PBE predicts that Si4GeC3 in P-43m, No. 215 (remark: doubtful: it includes the strain energy of another functional's geometry) has an excess enthalpy over a mechanical mixture of F-43m SiGe and F-43m SiC of 405.9 meV/atom.
r²SCAN predicts that Si2GeC in P-4m2, No. 115 (remark: doubtful: it includes the strain energy of another functional's geometry) has an excess enthalpy over a mechanical mixture of F-43m SiGe and F-43m SiC of 460.4 meV/atom.